First-principles data

GGA-PBEsol gives a H_i center in corundum (aluminum oxide) (in the q = -1 charge state) a H self-force constant along the softest principal axis of 5.9 eV/Å², a middle eigenvalue of the on-site force-constant matrix of H of 5.9 eV/Å² and an on-site force constant of H along the stiffest direction of 16.3 eV/Å². GGA-PBEsol gives a H_i center in monoclinic hafnia (in the q = +1 charge state) a H self-force constant along the softest principal axis of 2.1 eV/Å², a middle eigenvalue of the on-site force-constant matrix of H of 2.9 eV/Å² and an on-site force constant of H along the stiffest direction of 36.9 eV/Å². GGA-PBEsol predicts that interstitial H in zinc-blende InP in F-43m (charge +1) (remark: rough, as an atom is too loosely held to be harmonic) has a H self-force constant along the softest principal axis of 0.5 eV/Å², a middle eigenvalue of the on-site force-constant matrix of H of 0.5 eV/Å² and an on-site force constant of H along the stiffest direction of 18.5 eV/Å². HSE predicts that a H_N center in beta-silicon nitride in P6_3/m, No. 176 (site: N, Wyckoff 2c (3-fold axis), charge state: +2) (remark: its small supercell probably lowers the symmetry; rough, as a distortion around the defect is nearly unstable) has a H self-force constant along the softest principal axis of 2.9 eV/Å², a middle eigenvalue of the on-site force-constant matrix of H of 4.5 eV/Å² and an on-site force constant of H along the stiffest direction of 4.6 eV/Å². HSE predicts that a H_C center in diamond (carbon) (q = +1, H displaced from the lattice site after relaxation) (remark: from a small supercell, whose images affect the defect strongly) has a H self-force constant along the softest principal axis of 6.6 eV/Å², a middle eigenvalue of the on-site force-constant matrix of H of 6.6 eV/Å² and an on-site force constant of H along the stiffest direction of 41.1 eV/Å². HSE gives a H_i center in w-aluminum nitride (in the q = +1 charge state) (remark: rough, as an atom is too loosely held to be harmonic) a H self-force constant along the softest principal axis of 0.9 eV/Å², a middle eigenvalue of the on-site force-constant matrix of H of 0.9 eV/Å² and an on-site force constant of H along the stiffest direction of 47.3 eV/Å². HSE predicts that a H_i center in α-gallium(III) oxide (in the q = +1 charge state) has a H self-force constant along the softest principal axis of 2.8 eV/Å², a middle eigenvalue of the on-site force-constant matrix of H of 5.9 eV/Å² and an on-site force constant of H along the stiffest direction of 38.4 eV/Å². r²SCAN gives H on Sb's site in AlSb in F-43m (charge -2, H relaxed off the site, like an interstitial beside a vacancy) (remark: rough, as an atom is too loosely held to be harmonic) a H self-force constant along the softest principal axis of 0.8 eV/Å², a middle eigenvalue of the on-site force-constant matrix of H of 0.9 eV/Å² and an on-site force constant of H along the stiffest direction of 10.5 eV/Å². r²SCAN gives a H_i center in zinc-blende indium(III) arsenide (in the q = +1 charge state) (remark: the host's gap nearly or wholly closes in this functional; rough, as an atom is too loosely held to be harmonic) a H self-force constant along the softest principal axis of 0.5 eV/Å², a middle eigenvalue of the on-site force-constant matrix of H of 0.5 eV/Å² and an on-site force constant of H along the stiffest direction of 16.4 eV/Å². r²SCAN gives a H_i center in wurtzite beryllia (in the q = +1 charge state) (remark: rough, as an atom is too loosely held to be harmonic) a H self-force constant along the softest principal axis of 1.2 eV/Å², a middle eigenvalue of the on-site force-constant matrix of H of 1.2 eV/Å² and an on-site force constant of H along the stiffest direction of 53.8 eV/Å². r²SCAN predicts that interstitial H in wurtzite ZnO in P63mc (charge +1) (remark: rough, as an atom is too loosely held to be harmonic) has a H self-force constant along the softest principal axis of 1.2 eV/Å², a middle eigenvalue of the on-site force-constant matrix of H of 1.2 eV/Å² and an on-site force constant of H along the stiffest direction of 48.6 eV/Å². GGA-PBEsol gives a H_i center in zinc-blende boron arsenide (uncharged, spin magnetic moment 1 μB) (remark: from a small supercell, whose images affect the defect strongly; rough, as an atom is too loosely held to be harmonic) a H self-force constant along the softest principal axis of 1.2 eV/Å², a middle eigenvalue of the on-site force-constant matrix of H of 1.2 eV/Å² and an on-site force constant of H along the stiffest direction of 19.1 eV/Å². GGA-PBEsol gives a H_As center in zinc-blende gallium(III) arsenide in F-43m, No. 216 (net charge -2, off-centre H in the optimised geometry, akin to an interstitial with an adjacent vacancy) (remark: from a small supercell, whose images affect the defect strongly; rough, as an atom is too loosely held to be harmonic; rough, as it relaxed to another structure than r2SCAN's; that move may be an artifact of one k-point; rough, as its distortion may be an artifact of one k-point) a H self-force constant along the softest principal axis of 0.6 eV/Å², a middle eigenvalue of the on-site force-constant matrix of H of 1.4 eV/Å² and an on-site force constant of H along the stiffest direction of 9.2 eV/Å².